We ran transition-state theory on PBEsol with r2SCAN+rVV10's prefactor on one adsorbed Ir atom on an Au(100) substrate (remark: the same calculation in r2SCAN+rVV10 missed its lab check on barriers; the adatom is metastable, as it's lower once it enters or rearranges the surface; functionals disagree on its spin; the prefactor is assumed, and may be tenfold off; only a scale, as the barrier is under 3 kT) and found that its k_ex per path, adatom ↔ surface atom (T = 400 °C) is 2.4e+11 s⁻¹. We ran transition-state theory on PBEsol with r2SCAN+rVV10's prefactor on a single Ag atom adsorbed on Cu(110) at a biaxial strain of −3% (remark: not checked against measurements; the prefactor is assumed, and may be tenfold off) and found that its k_ex per path, adatom ↔ surface atom (T = 25 °C) is 7.6e+06 s⁻¹, its k_ex per path, adatom ↔ surface atom (T = 100 °C) is 9.1e+07 s⁻¹, its k_ex per path, adatom ↔ surface atom (T = 250 °C) is 1.5e+09 s⁻¹ and its k_ex per path, adatom ↔ surface atom (T = 400 °C) is 7.3e+09 s⁻¹.